DFT results

We ran PBEsol on HSE06 geometries on a pair made of hafnium-site zirconium and hafnium-site titanium (ZrHf–TiHf) in hafnium dioxide in Pca2_1 (charge -1, spin 1/2, about C1 symmetry, nucleus: Hf with 7 O at 2.05 to 2.29 Å, 3.37 Å from the atom with the most spin) (remark: hardly checked against measurements for such a metal; the electron may be partly the host's own; the isotropic part lacks core polarization) and found that its isotropic ¹⁷⁷Hf hyperfine coupling a is 8.02 MHz and its axial ¹⁷⁷Hf hyperfine coupling b (A∥ = a + 2b) is -0.27 MHz.